Computed values

Task: estimate the r2SCAN+rVV10//rev-vdW-DF2 result for WCl* on Si-terminated tetragonal WSi<sub>2</sub>(112) with O* preadsorbed at 14.5 nm⁻² (1.24 nm² cell) (remark: the same calculation in rev-vdW-DF2 missed its lab check on clean surfaces; the surface itself rearranges; the layer rearranges into a higher form than its reference, and a lower one may exist; the layer has a lower arrangement that the search missed; may include a further rebuilding of the surface).
Answer: ΔE<sub>f</sub> (vs. W(s), HCl(g), H<sub>2</sub>(g)) 0.18 eV and adsorption energy difference from the bare surface (positive if weaker) 1.33 eV

Q: What does r2SCAN ΔSCF on r2SCAN+rVV10 geometries give for a surface Al atom (bonded to F and 3 N; 1.7 Å below the adsorbate-free surface's top heavy atom) beside intact adsorbed AlMe2Cl on F/AlN(0001) at θ = 0.75 F per surface Al (coverage 1.00 per nm²) (remark: its lab check passed, but had no case like this; the slab has an unscreened polarization field; the slab's own field lowers the top's lines by roughly 0.55 eV against the substrate's; at best metastable, as a reacted form is lower; a bond of the surface opens)?
A: The Al 2p3/2 relative binding energy (substrate line set to zero) is -0.23 eV and the initial-state term of ΔE<sub>B</sub>(Al 2p3/2) relative to the substrate line is -0.64 eV.

Task: estimate the LAK with a full core hole on r2SCAN geometries result for the O atom (of those within 4 Å) whose 1s level changes most at an O vacancy (charge +2) in amorphous ternary oxide containing gallium and zinc in a mole ratio of 1 to 1 (remark: such values missed their lab check; a learned potential made the glass; most sites include a lasting rearrangement of the glass).
Answer: 1σ spread of the O K-edge absorption centroid over 36 sites 0.17 eV, O K-edge XAS centroid (528–548 eV, 1 eV broadening, calibrated to the measured ZnO peak), averaged over the 12 sites bonded to 2 Ga and 1 Zn 538.63 eV, O K-edge XAS centroid (528–548 eV, 1 eV broadening, calibrated to the measured ZnO peak), averaged over the 3 sites bonded to 2 Ga and 2 Zn 538.48 eV, center of gravity of the O K-edge absorption from 528 to 548 eV (mean of the 5 sites coordinated to 3 Ga, 1 eV broadening, energy scale calibrated to the measured ZnO peak) 538.49 eV, O K-edge XAS centroid (528–548 eV, 1 eV broadening, calibrated to the measured ZnO peak), averaged over the 5 sites bonded to 3 Ga and 1 Zn 538.68 eV and O K-edge XAS centroid (528–548 eV, 1 eV broadening, calibrated to the measured ZnO peak), averaged over the 7 sites bonded to 1 Ga and 2 Zn 538.59 eV

Task: estimate the r2SCAN+rVV10 on rev-vdW-DF2 geometries result for an ordered monolayer of the sulfonic acid C6H6O3S (R-SO3H → RSO3* + ½ H2, R = phenyl) on bare (100) surface of TiN (3.74 molecules per nm², 1 per cell) (remark: this kind of calculation missed its lab check; such changes were mostly too negative).
Answer: work function shift ΔΦ on coating 0.60 eV